Calculations on potassium chlorostannate [No. 164] with PBEsol yield a C11 of 30.15 GPa, a C12 of 9.91 GPa, a C13 of 0.61 GPa, a C33 of 7.51 GPa, a C44 of -1.74 GPa and a highest Gamma-point phonon wavenumber of the calculated cell of 300.8 1/cm.
Calculations on Mo2CrS2Se4 [P3m1] with LDA+U (remark: not the ground state; doubtful) yield a C11 of 191.5 GPa, a C12 of 42.57 GPa, a C13 of 12.41 GPa, a C33 of 40.13 GPa and a C44 of -24.89 GPa.
Calculations on strontium magnesium tetrafluoride [No. 88] with PET-MAD-S 1.6+D3(BJ) (machine-learned potential) (remark: doubtful: the cell is unstable against strain in DFT) yield a C11 of 98.75 GPa, a C12 of 64.09 GPa, a C13 of 38.72 GPa, a C33 of 89.87 GPa and a C44 of 18.60 GPa.
With HSE06, we obtain for InNbSc [No. 107] (remark: doubtful: the cell is unstable against strain in DFT) a C11 of 82.56 GPa, a C12 of 148.0 GPa, a C13 of 94.33 GPa, a C33 of 113.7 GPa and a C44 of 105.9 GPa.
With PET-OMat-S (machine-learned potential), we obtain for HfPtNiCu [F-43m] (remark: doubtful: the cell is unstable against strain in DFT) a C11 of 135.1 GPa, a C12 of 189.9 GPa and a C44 of 63.25 GPa.
With PBEsol, we obtain for GaMgSrZn2 [No. 107] (remark: doubtful: the cell is unstable against strain in DFT) a C11 of 87.77 GPa, a C12 of 10.95 GPa, a C13 of 37.77 GPa, a C33 of 65.17 GPa and a C44 of -112.2 GPa.
With HSE06, we obtain for As2AuLaZn [No. 156] (remark: doubtful: the cell is unstable against strain in DFT) a C11 of 140.8 GPa, a C12 of 45.94 GPa, a C13 of 39.47 GPa, a C33 of 129.9 GPa and a C44 of -18.06 GPa.
Calculations on Na2MgSnSe4 [I-4] with PET-OMAD-S (machine-learned potential) (remark: doubtful: it relaxed to a cell whose proportions differ from the given one's by over 8%) yield a C11 of 55.70 GPa, a C12 of 20.55 GPa, a C13 of 21.19 GPa, a C33 of 16.65 GPa and a C44 of 12.37 GPa.
Calculations on AgRbK2OI2 [I4mm] with PET-MAD-S 1.6 (machine-learned potential) yield a C11 of 21.74 GPa, a C12 of 3.21 GPa, a C13 of 10.03 GPa, a C33 of 39.77 GPa and a C44 of -3.39 GPa.
With MACE-MPA-0 (machine-learned potential), we obtain for As2B3Ga5N6 [No. 156] a C11 of 119.6 GPa, a C12 of 158.8 GPa, a C13 of 14.37 GPa, a C33 of 113.5 GPa and a C44 of 17.02 GPa.
With PET-OMat-S (machine-learned potential), we obtain for Cu3Nb [No. 194] a C11 of 156.3 GPa, a C12 of 167.2 GPa, a C13 of 109.5 GPa, a C33 of 253.3 GPa and a C44 of 64.28 GPa.
With PET-OMat-S (machine-learned potential), we obtain for AuCu3Sn2 [No. 164] (remark: doubtful: the cell is unstable against strain in DFT) a C11 of 93.36 GPa, a C12 of 99.03 GPa, a C13 of 76.83 GPa, a C33 of 127.2 GPa and a C44 of -12.25 GPa.